Calculations on CaCdF4 (space group No. 65) with DFT (PBEsol) (remark: doubtful) yield a harmonic mean of the directional hole effective masses of 2.338 m_e.

With DFT (PBEsol), we obtain for O3Y2 (space group No. 167) (remark: doubtful) a harmonic mean of the directional hole effective masses of 1.975 m_e.

Calculations on Cs3Bi7Se12 (space group Cm) (-1% uniaxial strain along [100]) with DFT (PBEsol) yield a harmonic mean of the directional hole effective masses of 0.324 m_e, an elastic strain energy of 0.395 meV atom⁻¹ and a stress along the uniaxial loading direction (positive for tension) of -0.374 GPa.

With r2SCAN+rVV10+SOC, we obtain for AlGa2N3 (space group No. 44) (+2% strain along the [010] axis, no transverse cell relaxation) a harmonic mean of the directional hole effective masses of 0.521 m_e, an elastic strain energy of 5.301 meV atom⁻¹ and a stress along the uniaxial loading direction (positive for tension) of 7.605 GPa.

Calculations on Janus SSeSn (biaxial ε_∥ = -1.5%, (0001) plane) with LDA (VWN) (remark: doubtful) yield a harmonic mean of the directional hole effective masses of 0.433 m_e.

With LAK, we obtain for CuS4ScZn2 (space group No. 121) a harmonic mean of the directional hole effective masses of 1.338 m_e.

With DFT (PBEsol), we obtain for AsMnNa (space group No. 129) (+2.4% biaxial (110) strain at constant perpendicular cell length) (remark: doubtful: the gap is so narrow that the bands may be inverted) a harmonic mean of the directional hole effective masses of 0.377 m_e.

Calculations on MgS2Sn (space group No. 99) with DFT (PBE) yield a harmonic mean of the directional hole effective masses of 0.742 m_e.

Calculations on AlInO6Sc2 (space group No. 146) (biaxial ε_∥ = +2%, (0001) plane) with DFT-LDA yield a harmonic mean of the directional hole effective masses of 1.166 m_e.

With DFT (PBE), we obtain for O8P2Zn3 (space group No. 15) (remark: doubtful) a harmonic mean of the directional hole effective masses of 3.443 m_e.

With DFT (PBE), we obtain for AsS9Sb2Tl9 (space group No. 156) (remark: doubtful) a harmonic mean of the directional hole effective masses of 1.272 m_e.

Calculations on CCa4Cl4 (space group No. 139) with DFT (PBEsol) (remark: doubtful) yield a harmonic mean of the directional hole effective masses of 0.417 m_e.